{"formula": "TlNO3-III", "sg": "Pnma", "xc": "r2SCAN", "hole effective mass along b [mₑ]": 2.0, "effective mass of holes in the c direction [mₑ]": 5.5, "effective mass of holes in the a direction [mₑ]": 8.1}
{"formula": "TlBa2O3Br", "sg": "P4/nmm, tetragonal", "xc": "r2SCAN", "hole effective mass mh* in the (001) plane [mₑ]": 0.52}
{"formula": "Cs2RbIF6", "sg": "P-1, triclinic", "xc": "r2SCAN", "hole effective mass at 12° from the a axis [mₑ]": 3.8, "hole mass mh at 15° off the b-axis [mₑ]": 8.0}
{"formula": "Rb3SrPu2O9", "sg": "Cm, monoclinic", "xc": "r2SCAN", "hole effective mass along b [mₑ]": 7.8}
{"formula": "YCr(BO3)2", "sg": "R-3, rhombohedral", "xc": "r2SCAN+U", "hole effective mass mh* in the (001) plane [mₑ]": 3.4, "effective mass of holes in the c direction [mₑ]": 2.1}
{"formula": "C13H10F3N3O2", "sg": "P-1", "xc": "r2SCAN+rVV10", "hole effective mass at 16° from the a axis [mₑ]": 5.5, "effective mass of holes at 15° to the ac-plane normal [mₑ]": 14}
{"formula": "Cs2AgSb", "sg": "Cmcm", "xc": "r2SCAN+rVV10", "effective mass of holes in the a direction [mₑ]": 1.5, "hole effective mass along b [mₑ]": 3.2, "effective mass of holes in the c direction [mₑ]": 3.7}
{"formula": "UTiCl6", "sg": "C2/m, monoclinic", "xc": "r2SCAN+U+rVV10", "hole effective mass along [101] [mₑ]": 0.57}